{"formula": "SnSi3", "sg": "P3m1", "xc": "GFN1-xTB (tight binding)", "shear modulus (Hill average) [GPa]": 30.27, "Young's modulus (Hill average) [GPa]": 79.89, "elastic constant C11 [GPa]": 115.0, "elastic constant C12 [GPa]": 48.74, "elastic constant C13 [GPa]": 47.11, "elastic constant C33 [GPa]": 152.6}